Simulation summary

When Mn impurity at the Σ5 (310)[001] symmetric tilt grain boundary in face-centered cubic Ir (1 solute atom per 0.94 nm²) is calculated with RPBE (remark: the same calculation in r2SCAN missed its lab check), the segregation energy from a substitutional site in bulk Ir (negative if bound) (most stable site) is -0.10 eV.

When F at the coincidence boundary between Ir (111) and TiN (001) (1 solute per 1.02 nm², 16:11 surface unit cell match, twist angle 4.3°, TiN strain 3.6% and 0.3%) is calculated with r²SCAN (remark: not checked against measurements; an idealized interface, with no sites tried inside the TiN), the segregation energy from a substitutional site in bulk Ir (negative if bound) (most stable site) is -2.66 eV.